Simulation summary

An N atom (bonded to 3 H, and to Ge of the surface) of intact adsorbed NH3 on clean Ge(100)-p(2×2) surface with asymmetric dimers (adsorbed at a surface density of 0.78 × 10¹⁴ per cm²) was studied in r2SCAN ΔSCF on r2SCAN+rVV10 geometries (remark: not checked against measurements), where its ΔBE(N 1s) vs. gas-phase NH3 (reference N bonded to 3 H) equals 0.65 eV, its N 1s XPS shift due to initial-state effects, relative to N with 3 bonded H neighbors in NH3 vapor equals 3.63 eV and its final-state effect on the N 1s core-electron binding energy shift from N bonded to 3 H in gaseous NH3 equals -2.98 eV. An N atom (in C4H12N2Sn; bonded to 2 C and Sn; one of 2 alike) of the adsorbed product of the step O-H* + O-Sn(NMe2)3* → (O)2Sn(NMe2)2* + HNMe2 (earlier: Sn(NMe2)4 binds at O-H and loses NMe2 as HNMe2) on amorphous InGaZnO4 with a surface OH density of 6.9 nm⁻² (adsorbed at a surface density of 0.86 × 10¹⁴ per cm²) was studied in PBEsol ΔSCF on r2SCAN+rVV10 geometries (remark: not checked against measurements; one small patch, and a learned potential made the glass; the surface is metastable, as it has a lower form; the product may have lower forms), where its ΔEB(N 1s) vs. gas-phase Sn[N(CH3)2]4 (N bonded to 2 C and Sn) equals -1.01 eV. An N atom (bonded to 3 Si at 1.74 to 1.82 Å; 3.5 Å from the defect's centre; 1.9 Å into the amorphous Si4O5N2 from the interface) at a Si dangling bond (backed by three Si, a centre of the Pb family) with P in place of the Si (charge 0; 0.9 Å into the Si from the interface) in a stack of Si4O5N2/Si(001) was studied in r2SCAN ΔSCF on HSE06 geometries (remark: atoms' shifts narrowly missed their lab check; one small model of the interface), where its core-level shift (CLS) of N 1s from its mean binding energy inside the pristine (defect-free) amorphous Si4O5N2 equals 0.07 eV. Within HSE06 ΔSCF on r2SCAN+rVV10 geometries, an N atom (in a molecule with no bond to the surface; bonded to 2 H and N) of intact adsorbed N2H4 on trimethylsilylated α-cristobalite SiO2(101) (2.4 OSiMe3/nm², 2.4 OH/nm²) (adsorbed at a surface density of 0.61 × 10¹⁴ per cm²) (remark: not checked against measurements; one of several forms of this termination) is found to have a N 1s binding energy shift relative to N bonded to 2 H and N in gas-phase N2H4 of -1.29 eV. Within r2SCAN ΔSCF on r2SCAN+rVV10 geometries, an N atom (bonded to 2 C and Si) of intact adsorbed SiH3(NiPr2) on hydroxylated m-ZrO2(-111) at a bridging OH coverage of 4.5 nm⁻² (adsorbed at a surface density of 0.75 × 10¹⁴ per cm²) (remark: not checked against measurements; a bond of the surface opens) is found to have a N 1s photoelectron binding-energy shift ΔEb, taking N bonded to 2 C and Si in gaseous SiH3(NiPr2) as zero of -1.69 eV, an initial-state N 1s CLS vs. N bonded to 2 C and Si in gas-phase SiH3(NiPr2) of -0.45 eV and a screening (final-state) component of the N 1s XPS shift relative to N bonded to 2 C and Si in free SiH3(NiPr2) molecules of -1.24 eV. Within PBEsol ΔSCF on r2SCAN+rVV10 geometries, an N atom (in C6H18N3Sn; bonded to 2 C and Sn; one of 3 alike) of reacted Sn(NMe2)4 (split into C6H18FN3Sn (with F from the slab, with no bond to the surface) and C2H6N (on Si)) on dimerized Si(100) (2×1) with a monolayer of F, one on each dimer atom (adsorbed at a surface density of 0.85 × 10¹⁴ per cm²) (remark: not checked against measurements; other products may be lower) is found to have a ΔEB(N 1s) vs. gas-phase Sn[N(CH3)2]4 (N bonded to 2 C and Sn) of 0.61 eV. An N atom (bonded to 1 Si at 1.76 Å and 3 Ga at 1.98 to 2.04 Å; bonded to the added Si; 1.4 Å into the GaN from the interface at the Ga face (0001) of GaN) at a Ga dangling bond (backed by three N) with Si in place of the Ga (charge +1; spin moment 1 μB; 0.9 Å into the GaN from the interface at the Ga face (0001) of GaN) in a stack of slab of GaN with SiO2-covered polar faces was studied in HSE06 ΔSCF (remark: atoms' shifts narrowly missed their lab check; one small model of the interface; the mean of any spin-split line), where its shift in the nitrogen 1s core-electron binding energy from its mean inside the pristine GaN equals 0.65 eV. An N atom (in C4H12HfN2; bonded to 2 C and Hf) of the adsorbed product of the step Hf(NMe2)3* → Hf(NMe2)2* + NMe2* (earlier: Hf(NMe2)4 dissociates at its bond to NMe2) on clean monoclinic HfO2(-111) surface (adsorbed at a surface density of 0.76 × 10¹⁴ per cm²) was studied in PBEsol ΔSCF on r2SCAN+rVV10 geometries (remark: not checked against measurements; the product may have lower forms), where its N 1s CLS vs. the N site with one Hf and 2 C as bonded neighbours in gas-phase TDMAHf equals -0.17 eV. Within r2SCAN ΔSCF on r2SCAN+rVV10 geometries, an N atom (bonded to 2 C and Ta, and to Al of the surface; N-C 1.49 Å, N-Ta 2.22 Å, N-surface Al 1.99 Å) of intact adsorbed Ta(NMe2)5 on bare, unpassivated (0001) surface of the α polymorph of Al2O3 (adsorbed at a surface density of 0.73 × 10¹⁴ per cm²) (remark: not checked against measurements; partly dissociated, with a bond stretched by over 18%; at best metastable, as a reacted form is lower) is found to have a core-level N 1s binding-energy shift relative to N bonded to 2 C and Ta in gaseous Ta(NMe2)5, a mean over 5 such atoms of 1.39 eV, an initial-state term of the N 1s BE shift, ref. N bonded to 2 C and Ta in gaseous Ta(NMe2)5 (average of 5 such atoms) of 2.04 eV and a core-hole screening contribution to the nitrogen 1s shift relative to N bonded to 2 C and Ta in gaseous Ta(NMe2)5, mean of 5 such atoms of -0.65 eV. The N_B-Mg_B associate in h-BN (at the measured lattice, charge -1, atom: N with 2 B at 1.38 to 1.39 Å and 1 Mg at 1.91 Å, 1.6 Å from the defect) was studied in r2SCAN ΔSCF (remark: such values missed their lab check), where its change in nitrogen 1s binding energy from its perfect-crystal value equals -3.24 eV, its initial-state contribution to the N 1s core-level shift relative to the perfect crystal equals -3.17 eV and its final-state contribution to the N 1s core-level shift relative to the perfect crystal equals -0.07 eV. Within r2SCAN ΔSCF on r2SCAN+rVV10 geometries, an N atom (bonded to 2 C and Hf) of intact adsorbed Hf(NMe2)4 on AlN(10-10) (clean surface) (adsorbed at a surface density of 0.59 × 10¹⁴ per cm²) (remark: not checked against measurements; partly dissociated, with a bond stretched by over 18%) is found to have a N 1s CLS vs. the N site with one Hf and 2 C as bonded neighbours in gas-phase TDMAHf of 0.12 eV, a N 1s BE shift due to initial-state effects, relative to N with bonds to 2 C and Hf in Hf(NMe2)4 vapor of 1.11 eV and a part of the N 1s core-level shift arising from screening of the core hole, referenced to N bonded to 2 C and Hf in tetrakis(dimethylamino)hafnium vapor of -0.99 eV. An N atom (bonded to 4 Si at 1.75 to 1.93 Å; 2.1 Å from the defect's centre; 4.2 Å into the amorphous Si3N4 from the interface at the N face (000-1) of GaN) at an N vacancy (charge +1; 4.0 Å into the amorphous Si3N4 from the interface at the N face (000-1) of GaN) in a stack of slab of GaN with Si3N4-covered polar faces was studied in PBEsol ΔSCF on HSE06 geometries (remark: atoms' shifts narrowly missed their lab check; one small model of the interface), where its N 1s core-level shift (CLS) referenced to the same atom in the defect-free cell equals 1.75 eV, its N 1s core-level shift in the initial-state approximation, with respect to the same atom in the absence of the defect equals 2.09 eV and its N 1s ΔBE, final-state part (with defect minus without, same atom) equals -0.34 eV. An N atom (bonded to 1 N at 1.52 Å, 2 Si at 1.90 to 1.92 Å and 1 Ga at 2.13 Å; 0.0 Å from the defect's centre; 1.4 Å into the amorphous Si3N4 from the interface at the metal face (0001) of Al0.25Ga0.75N) at an N dangling bond (backed by two Si and one Ga) (charge +1; 1.4 Å into the amorphous Si3N4 from the interface at the metal face (0001) of Al0.25Ga0.75N) in a stack of Si3N4 on the polar faces of Al0.25Ga0.75N was studied in HSE06 ΔSCF (remark: atoms' shifts narrowly missed their lab check; one small model of the interface; includes this model's interface dipole), where its shift in the nitrogen 1s core-electron binding energy from its mean inside the pristine Al0.25Ga0.75N equals 2.74 eV. Within r2SCAN ΔSCF on r2SCAN+rVV10 geometries, an N atom (in C2H6N; bonded to 2 C, and to 2 Cu of the surface; one of 2 alike) of the adsorbed product of the step Ti(NMe2)3* → Ti(NMe2)2* + NMe2* (earlier: Ti(NMe2)4 dissociates at its bond to NMe2) on clean (111) surface of copper (adsorbed at a surface density of 1.14 × 10¹⁴ per cm²) (remark: not checked against measurements; the product may have lower forms) is found to have a N 1s BE shift vs. N bonded to 2 C and Ti in Ti(NMe2)4(g) (adsorbate-free surface WF added) of -0.24 eV, an initial-state part of the N 1s shift (relative to N bonded to 2 C and Ti in gaseous Ti(NMe2)4, after adding the adsorbate-free surface's work function) of 2.10 eV and a final-state (screening) part of the N 1s shift (relative to N bonded to 2 C and Ti in gaseous Ti(NMe2)4, after adding the adsorbate-free surface's work function) of -2.34 eV. An N atom (bonded to 1 H at 1.02 Å and 2 Si at 1.70 to 1.73 Å; 0.5 Å from the defect's centre; 0.1 Å into the amorphous Si3N4 from the interface) at an N dangling bond (backed by two Si) with added H (charge +2; 0.1 Å into the amorphous Si3N4 from the interface) in a stack of Si3N4/Si(001) was studied in r2SCAN ΔSCF on HSE06 geometries (remark: atoms' shifts narrowly missed their lab check; one small model of the interface; includes a wider rearrangement of the stack), where its core-level shift (CLS) of N 1s from its mean binding energy inside the pristine (defect-free) amorphous Si3N4 equals 1.00 eV. Within PBEsol ΔSCF on r2SCAN geometries, the Au_i defect in wurtzite GaN (charge +1, atom: N with 3 Ga at 1.90 to 2.04 Å and 1 Au at 1.97 Å, 2.0 Å from the defect) (remark: such values missed their lab check) is found to have a change in nitrogen 1s binding energy from its perfect-crystal value of 0.09 eV.